DFT results

Formula	Space group	System	Theory	Remark	Result
Ag	Fm-3m	in tension along [110], other stresses relaxed	r²SCAN	-	shortest Ag-Ag distance (among the unstrained crystal's neighbours, at the highest stress) 2.87 Å; longest Ag-Ag distance (among the unstrained crystal's neighbours, at the highest stress) 3.12 Å
gas-phase reaction Hf(OMe)4(NHMe2) → Hf(OMe)4 + HNMe2	-	-	a collision-limit estimate on ωB97M-V//PBE0-D3(BJ)	not checked against measurements	log10 of an upper bound on the high-pressure rate constant in s⁻¹ (200 °C) 9.5; log10 of an upper bound on the high-pressure rate constant in s⁻¹ (300 °C) 10.9; log10 of an upper bound on the high-pressure rate constant in s⁻¹ (400 °C) 11.9